tetragonal Cs$_2$AuAlI$_6$ (No. 123) was studied in MACE-MPA-0 (machine-learned potential), where its volume equals 41.6 Å3/atom.

Within EAM (force field), B33 ZrNi (Cmcm) (-2.4% biaxial strain in the (001) plane, other dimensions held) (remark: doubtful: it relaxed to a cell whose proportions differ from the given one's by over 8%) is found to have an energy relative to the unstrained structure of 17.52 meV per atom and an average in-plane normal stress (+ tensile, − compressive) of -7.840 GPa.